Calculated properties

Compound & Symmetry & Functional & Remark & ΔE$_{mix}$ vs. P-3m1 Li$_{2}$SrO$_{2}$ and P-3m1 Li$_{2}$BaO$_{2}$ [meV atom⁻¹] \\
\hline
ordered Li$_{2}$Ba$_{0.5}$Sr$_{0.5}$O$_{2}$ & C2/m & WC & doubtful: it includes the strain energy of another functional's geometry & 12.37 \\